## F2O3SeZn2 [Pnma]
DFT (r2SCAN) results
nearest-neighbour Se–O distance: 1.70 Å
nearest-neighbour Zn–O distance: 2.03 Å
nearest-neighbour Zn–F distance: 2.06 Å

## scheelite-type F4LiSc
DFT (r2SCAN) results
nearest-neighbour Li–F distance: 1.86 Å
nearest-neighbour Sc–F distance: 2.09 Å

## Ba4O12Ti3Zr [I4mm]
DFT (r2SCAN) results
nearest-neighbour Ti–O distance: 1.82 Å
nearest-neighbour Zr–O distance: 2.08 Å
nearest-neighbour Ba–O distance: 2.83 Å

## F5InMg [C2/c]
DFT (r2SCAN) results
nearest-neighbour Mg–F distance: 1.95 Å
nearest-neighbour In–F distance: 2.01 Å

## Ga2MgTe4 [I-4]
r2SCAN+rVV10 results
nearest-neighbour Ga–Te distance: 2.63 Å
nearest-neighbour Mg–Te distance: 2.80 Å

## As2CrF [C2]
DFT (r2SCAN) results
nearest-neighbour Cr–F distance: 1.93 Å
As–As nearest-neighbor distance: 2.44 Å

## CrO4VZn [Imma]
r2SCAN+U results
nearest-neighbour Zn–O distance: 1.97 Å
nearest-neighbour Cr–O distance: 2.00 Å
nearest-neighbour V–O distance: 2.01 Å

## Ba6H26Mg7 [Immm]
DFT (r2SCAN) results
nearest-neighbour Mg–H distance: 1.90 Å
nearest-neighbour Ba–H distance: 2.62 Å

## MgCd4Te5 [I-4m2]
r2SCAN+rVV10 results
nearest-neighbour Mg–Te distance: 2.79 Å
nearest-neighbour Cd–Te distance: 2.82 Å

## AgHgAsS3 [Cc]
DFT (r2SCAN) results
nearest-neighbour As–S distance: 2.26 Å
nearest-neighbour Hg–S distance: 2.45 Å
nearest-neighbour Ag–S distance: 2.51 Å

## B2O9S2 [C2]
r2SCAN+rVV10 results
nearest-neighbour B–O distance: 1.38 Å
nearest-neighbour S–O distance: 1.41 Å

## RhAs3 [Im-3]
DFT (r2SCAN) results
nearest-neighbour Rh–As distance: 2.45 Å